TiKRbCl₆ (F4̄3m, No. 216), vanadium at the titanium position, sublattice concentration 1/4 by r2SCAN meta-GGA → net spin magnetic moment per cell 1 Bohr magnetons, largest local magnetic moment (spin contribution) 1.063 Bohr magnetons
Ga₃InO₆ (Cm, No. 8) by PBEsol+D3(BJ) (remark: doubtful: it includes the strain energy of another functional's geometry) → ΔH_f -1.83 eV/atom